the reaction NH3* → NH2* + H* on Mo(321) precovered with 7.2 Br per nm² (1.11 nm² cell) was studied in r2SCAN+rVV10//rev-vdW-DF2 (remark: the same calculation in rev-vdW-DF2 missed its lab check on clean surfaces' barriers; any barrier to entering the layer is left out), where its apparent activation energy relative to the gas-phase reactant equals -0.30 eV.
Within r2SCAN, an O atom (neighbours Zn at 1.98 Å (which has 4 O), In at 2.08 Å (4 O), Ga at 2.20 Å (4 O), In at 2.39 Å (6 O); 1.7 Å from the defect) at an O vacancy with one H 4.0 Å away (charge 0; as H on metal; the missing O was bonded to 2 In and 2 Ga; the metals nearest to the vacant site are In at 1.7 Å, Zn at 1.8 Å, Ga at 2.2 Å, Ga at 3.2 Å and Ga at 3.6 Å) in amorphous InGaZnO_x (In/Ga/Zn molar ratio 2/3/1) (remark: a learned potential made the glass; it may ionize in a larger cell; this form is never the stable one in HSE06) is found to have a s-orbital spin population in the atom's PAW sphere of 0.006 electrons and an atomic p spin population (PAW sphere) of 0.093 electrons.
Within r2SCAN molecular dynamics, the recoil ejection of Hf from the surface of monoclinic HfO2(001) after fluorination, with 7.6 bridging F per nm² (kick along the outward normal to the Hf atom, which has 4 Hf-O and 2 Hf-F bonds to the surface and lies 1.13 Å below the highest atom, 1.06 nm² cell at 0 K, one trajectory after a recoil of 17.35 eV, the departing fragment being the kicked atoms with any ligands that hung on them, less any that have broken away) (remark: may be off, as the trajectory didn't conserve energy well) is found to have a fragment rise at 13.72 fs of 0.58 Å, a fragment rise at 25.44 fs of 1.02 Å, a fragment rise at 41.09 fs of 1.55 Å, a fragment rise at 58.63 fs of 2.08 Å, a fragment rise at 76.63 fs of 2.53 Å and a fragment rise at 103.55 fs of 3.03 Å.
Within LAK on r2SCAN geometries, an O atom (bonded to 2 In and 2 Ga; 3.80 Å from the defect) at interstitial H (charge -1; as H on metal; nearest metals In at 1.7 Å, In at 2.1 Å, In at 2.9 Å, Ga at 3.0 Å and In at 3.6 Å) in amorphous In-Ga-O with In:Ga = 3:1 (remark: such values missed their lab check; a learned potential made the glass; usually not the lowest form at this charge; includes a lasting rearrangement of the glass) is found to have a ¹⁷O QCC (C_Q) of 2.94 MHz.